Calculated properties

With optB88-vdW, we obtain for Ag2SnAsSe2S2 (P1, No. 1) (SL with (m, n) = (1, 1)) a mean density of states in a window of roughly ±0.4 eV centred on EF of 0.397 states/eV per atom.